crystal & space group & theory & result \\
\hline
cubic ordered Hg$_{0.75}$Cd$_{0.25}$Te & P$\bar{4}$3m, cubic & DFT-r2SCAN & density 7.17 g/cm³; energy above competing phases 3 meV/atom; cohesive energy 1.73 eV/atom \\
cubic TiNbRe$_{2}$ & Fm$\bar{3}$m, cubic & DFT-r2SCAN & density 13.65 g/cm³; energy above competing phases -13 meV/atom; cohesive energy 6.99 eV/atom; states at Fermi level 0.49 per eV per atom \\
tetragonal ScZr$_{9}$Al$_{2}$ & P4/mmm, tetragonal & DFT-r2SCAN & density 5.83 g/cm³; energy above competing phases 39 meV/atom; cohesive energy 5.37 eV/atom; states at Fermi level 1.04 per eV per atom \\
tetragonal ScPd$_{8}$ & I4/mmm, tetragonal & r2SCAN+rVV10 & density 10.99 g/cm³; energy above competing phases -13 meV/atom; cohesive energy 4.84 eV/atom; states at Fermi level 1.11 per eV per atom \\